| formula | symmetry | method | result |
|---|---|---|---|
| CuBr2·4H2O | No. 14 | r2SCAN+rVV10 | 11 component of the elastic stiffness tensor in Voigt notation 34.0 GPa; 12 component of the elastic stiffness tensor in Voigt notation 16.8 GPa; 13 component of the elastic stiffness tensor in Voigt notation 16.9 GPa; 22 component of the elastic stiffness tensor in Voigt notation 40.2 GPa; 23 component of the elastic stiffness tensor in Voigt notation 15.5 GPa; 33 component of the elastic stiffness tensor in Voigt notation 33.4 GPa |
| C28H22Cd3O20P4 | P-1 | r2SCAN+rVV10 | 11 component of the elastic stiffness tensor in Voigt notation 34.5 GPa; 12 component of the elastic stiffness tensor in Voigt notation 16.9 GPa; 13 component of the elastic stiffness tensor in Voigt notation 13.6 GPa; 22 component of the elastic stiffness tensor in Voigt notation 43.2 GPa; 23 component of the elastic stiffness tensor in Voigt notation 30.8 GPa; 33 component of the elastic stiffness tensor in Voigt notation 129 GPa |
| YGaF6 | Fm-3m | r2SCAN meta-GGA | 11 component of the elastic stiffness tensor in Voigt notation 245 GPa; 12 component of the elastic stiffness tensor in Voigt notation 24.0 GPa; 44 component of the elastic stiffness tensor in Voigt notation 17.4 GPa |
| AgAlCl4 | I-4 | r2SCAN+rVV10 | 16 component of the elastic stiffness tensor in Voigt notation -2.4 GPa |
| AgZnGaS3 | Cm | r2SCAN meta-GGA | 11 component of the elastic stiffness tensor in Voigt notation 120 GPa; 12 component of the elastic stiffness tensor in Voigt notation 40.5 GPa; 13 component of the elastic stiffness tensor in Voigt notation 56.0 GPa; 22 component of the elastic stiffness tensor in Voigt notation 110 GPa; 23 component of the elastic stiffness tensor in Voigt notation 53.4 GPa; 33 component of the elastic stiffness tensor in Voigt notation 112 GPa |
| CsZrPS5 | No. 2 | r2SCAN+rVV10 | 24 component of the elastic stiffness tensor in Voigt notation 2.6 GPa; 25 component of the elastic stiffness tensor in Voigt notation -0.6 GPa; 26 component of the elastic stiffness tensor in Voigt notation -1.1 GPa; 34 component of the elastic stiffness tensor in Voigt notation 6.1 GPa; 35 component of the elastic stiffness tensor in Voigt notation 1.6 GPa; 36 component of the elastic stiffness tensor in Voigt notation -1.9 GPa |
| C14H13CoNO7 | P-1 | r2SCAN+rVV10 | 44 component of the elastic stiffness tensor in Voigt notation 3.3 GPa; 55 component of the elastic stiffness tensor in Voigt notation 14.5 GPa; 66 component of the elastic stiffness tensor in Voigt notation 6.2 GPa; 14 component of the elastic stiffness tensor in Voigt notation -2.2 GPa; 15 component of the elastic stiffness tensor in Voigt notation 0.1 GPa; 16 component of the elastic stiffness tensor in Voigt notation 0.6 GPa |
| SrMg2Zn6 | No. 71 | r2SCAN meta-GGA | 11 component of the elastic stiffness tensor in Voigt notation 39.7 GPa; 12 component of the elastic stiffness tensor in Voigt notation 29.7 GPa; 13 component of the elastic stiffness tensor in Voigt notation 54.3 GPa; 22 component of the elastic stiffness tensor in Voigt notation 55.7 GPa; 23 component of the elastic stiffness tensor in Voigt notation 35.7 GPa; 33 component of the elastic stiffness tensor in Voigt notation 106 GPa |